Simulation summary

Crystal & Symmetry & System & Functional & Result \\
\hline
rhombohedral AgAl6 & R-3, no. 148 & - & DFT-PBE & density of states within about 0.2 eV of the Fermi energy 0.351 states/eV per atom \\
face-centered cubic Al & - & ε_[001] = -1%, uniaxial & PET-OMAD-S (machine-learned potential) & total energy per atom referenced to zero strain 0.439 meV atom⁻¹; uniaxial stress (tension positive) -0.852 GPa \\
tetragonal TiPtCoAl & P4mm, no. 99 & - & DFT-PBEsol & E_form -0.71 eV per atom \\
cubic Na2Te & Fm-3m, no. 225 & at p = 1.5 GPa & HSE06@PBE & calculated Eg (direct) 3.044 eV \\